DFT results

| Crystal | Space group | Functional | ΔHf [eV/atom] |
|---|---|---|---|
| gold aluminum chloride (AuAlCl4) | R-3m | PBE+D3(BJ) | -0.54 |